Calculated properties

1. Sc2Ta2GaAs (F222), (110) surface, 6.8 Å film: r2SCAN vacuum work function 3.54 eV
2. Ni3Te2 (P21/m), (010) surface, 3.8 Å film: PBE surface formation energy 0.68 J/m2